First-principles data

Rh vacancy on MnP-structured RhSi(001) with Si termination, unreconstructed surface, lowest-energy termination
functional: DFT (r2SCAN)
remark: not checked against measurements; a lower path may exist; may depend on the cell's size; this ideal face wouldn't be stable in equilibrium
Vineyard frequency prefactor, hop along [010]: 5.0 THz
imaginary frequency at the top of the migration barrier along [010], given as a positive number: 2.0 THz

antipolar orthorhombic (Pbca) ZrO2 with La on 6.25% of the cation sites and compensating vacancies on 1.56% of the O sites, with the dopants filling adjacent cation planes in turn, normal to the polar phase's b axis, Zr<sub>30</sub>La<sub>2</sub>O<sub>63</sub> periodic cell, no epitaxial constraint, relaxed lattice
functional: r2SCAN+rVV10
effective CN of La: 6.8
mean bond distance of La to its bonded neighbours: 2.409 Å
effective CN of Zr: 6.7
mean bond distance of Zr to its bonded neighbours: 2.147 Å
effective CN of O: 3.3
mean bond distance of O to its bonded neighbours: 2.151 Å

P42/nmc-phase ZrO<sub>2</sub> whose cation sites are 9.38% Ni and whose O sites are 4.69% vacant, the vacancies compensating the dopant, stress-free, Zr<sub>29</sub>Ni<sub>3</sub>O<sub>61</sub> SQS supercell, one configuration
functional: DFT-PBEsol
remark: not checked against measurements
mean optical dielectric constant: 5.67

GaN(10-10), starting from the clean surface, with 1.0 N per nm² each exchanged for 3 Cl, 0.99 nm² surface cell
functional: RPBE//r2SCAN+rVV10
ΔV<sub>vac</sub> relative to the unmodified surface, referenced to the bulk-like potential in the slab interior: 1.20 eV

lone copper atom on a free-standing one-layer 1T-TiS<sub>2</sub> membrane with two S vacancies, one in each face and as near each other as possible, at the top of the penetration barrier
functional: r2SCAN+rVV10
structural deformation energy of the sheet: 0.90 eV

polar orthorhombic (Pca21) HfO<sub>2</sub> with Ni on 3.12% of the cation sites and compensating vacancies on 1.56% of the O sites, stress-free, Hf<sub>31</sub>NiO<sub>63</sub> SQS supercell, one configuration
functional: DFT (r2SCAN)
mean strain-clamped static permittivity, electronic plus ionic: 21.2
clamped static relative permittivity along a (long axis): 18.9
ε<sub>22</sub>^S (static): 22.8
static dielectric tensor component ε<sub>33</sub> at fixed strain, with 3 along the polar axis c: 21.9

amorphous InGaZnO<sub>4</sub> with a low mass density of 5.24 g cm⁻³, O atom (bonded to 2 In and 1 Zn; 3.38 Å from the defect) at an O vacancy holding one H (charge +1; as H on metal; the missing O was bonded to 2 Ga and 1 Zn; nearest metals Ga at 1.8 Å, Ga at 1.9 Å, Zn at 2.6 Å, Zn at 3.0 Å and Zn at 3.2 Å)
functional: HSE06 on r2SCAN geometries
remark: such values missed their lab check; a learned potential made the glass
NQCC C_Q for ¹⁷O: -3.19 MHz

N vacancy near the Si<sub>3</sub>N<sub>4</sub>/polar-GaN interfaces, 1.4 Å into the GaN from interface 1, the Ga face, (0001), of GaN against Si3N4, total charge +1, reaction: the N vacancy + H2 → 2 H on its cations
functional: HSE06 + transition-state theory with a kT/h prefactor
remark: one path at one site in one model; not checked against measurements
log10 of the ZPE-corrected reverse rate constant in s⁻¹ at 125 °C: -12.3
log10 of the ZPE-corrected reverse rate constant in s⁻¹ at 400 °C: -1.8

gas-phase reaction Fe(acac)3 + NH3 → Fe(NH2)(acac)2 + Hacac, acac: acetylacetonato
functional: PBE0-D3(BJ)
remark: not checked against measurements; a ground state's spin is unsure
reaction enthalpy ΔH<sub>r</sub> at T = 298 K: 85.9 kJ mol⁻¹
reaction entropy ΔS<sub>r</sub> (298 K, 1 bar): 58 J/(mol K)

ionizing collision of an electron with a free SnO(OH) molecule producing Sn(OH) + O⁺ + 2e
functional: r2SCAN-D4//ωB97X-D3(BJ)
remark: not checked against measurements
reaction threshold energy from thermochemistry at 0 K: 17.41 eV

substitutional Cu at the Co site 0.1 Å below the Co/Si-terminated CoSi(100) surface
functional: BEEF-vdW on rescaled rev-vdW-DF2 geometries
remark: the same calculation in rev-vdW-DF2 missed its lab check on pure metals; the clean slab may be magnetic
Cu-on-Co substitutional formation energy E<sub>form</sub> with chemical potentials from the elemental solids (Co ferromagnetic): 0.34 eV

(2×2) phase of fcc-site O on Ir(111) at 1/4 ML coverage, N atom (in C6H19N3Si; bonded to 2 C and Si, and to Ir of the surface) of reacted SiH(NMe2)3 (rearranged), adsorption density 0.98 nm⁻²
functional: r2SCAN on r2SCAN+rVV10 geometries
remark: other products may be lower
ground-state QTAIM charge of N: -1.40 e
Bader charge on N in the core-hole state, including the charge of the hole: -1.29 e
number of electrons gained by the adsorbate on core-hole formation from Bader analysis, which overestimates the charge transfer: 0.47